compound; symmetry; system; functional; remark; result; expt.
Zr3Ru3Ir3Al2In; Imm2; -; DFT-HSE06; -; ΔEf -1.02 eV/atom; -
CaZrN2; R-3m; at 3 GPa; DFT-HSE06; -; calculated minimum direct band gap 2.122 eV; -
KScO2; P63/mmc; -; DFT-r2SCAN; without LO-TO splitting; highest optical phonon frequency at Γ 614 cm⁻¹; -
wurtzite zinc sulfide; -; uniaxial strain ε = +0.75% along [1-100]; PBEsol+D3(BJ); -; calculated band gap Eg 2.05 eV; unstrained ZnS (2H, P63mc): band gap = 3.91 eV (2 K, gap at Gamma)